First-principles data

r2SCAN predicts that BiMnPd6 in P4/mmm, tetragonal has a V/N of 16 A^3/atom.

r2SCAN+rVV10 predicts that In2AlAsSe3 in Cm has a bulk modulus of 38 GPa.

HSE06 gives ZrGe2O6 in Pbcn a computed minimum direct band gap of 4.91 eV.

r2SCAN+U gives Rb2Ti4O9 in C2/m a bulk modulus of 75 GPa.